Simulation summary

W3MoTe8 [P-6m2, no. 187], +3% biaxial strain parallel to (0001) by LDA (VWN) => calculated lowest direct bandgap 0.679 eV
TiTa3O8 [P2/m] by vdW-DF2 (remark: doubtful: it includes the strain energy of another functional's geometry) => enthalpy of formation -3.1 eV/atom
silicon phosphide, ultrathin sheet, lattice parameters set to GeP values by PBEsol+D3(BJ) => electron affinity χ 4.3 eV
Ta2VC3 [I4/mmm, no. 139], +1.5% biaxial strain parallel to (001) by revTPSS => cell volume per atom 11 Å3/atom